Simulation summary

1. NiZrSi2 [Pmn21], biaxially strained by +0.75% in the (100) plane: DFT (PBEsol) D(E) averaged from about 0.2 eV below to about 0.2 eV above E_F 0.289 states/eV per atom, strain-induced change in total energy 1.140 meV/atom, direction-averaged in-plane stress σ_ip (positive for tension) 1.776 GPa
2. Pb2Cd2CuAu [F222], +1.5% [001] uniaxial strain: PET-OMAD-S (machine-learned potential) volume per atom 22.0 Å³ per atom
3. ordered In0.25Ga0.75S [P3m1]: r2SCAN+D3(BJ) formation enthalpy -0.78 eV per atom
4. B2 TiRu [Pm-3m]: optB88-vdW (remark: without LO-TO splitting) highest phonon wavenumber at q = 0 (without LO–TO splitting) 213 cm-1
5. hafnium(IV) selenide (HfSe2) [Pa-3]: PBE+D3(BJ) G_VRH 32.43 GPa, VRH Young's modulus 87.09 GPa, energy difference ΔE with respect to the octahedral 1T phase 291.4 meV/atom, polycrystalline Poisson's ratio ν (Hill average) 0.343, longitudinal sound speed in the polycrystalline material 4.114 km s⁻¹, transverse elastic wave velocity in the polycrystal 2.013 km s⁻¹
6. TaBiPb2O6 [Amm2], biaxially strained by -0.5% in the (001) plane: MACE-MPA-0 (machine-learned potential) volume per atom 17.6 Å³ per atom
7. WN [Fm-3m]: PW91 (remark: doubtful) average Fermi velocity 7.948 10⁵ m/s
8. In2Al5As5Sb2 [R3m], -2% biaxial strain in the (0001) plane: DFT (PBE) a 4.162 Å, cell length c 73.49 Å, density ρ 4.441 g/cm3, mean distance to the closest neighbouring atom 2.516 Å, d_min(Sb–first shell) 2.613 Å, maximum first-shell Sb–neighbour separation r_max 2.837 Å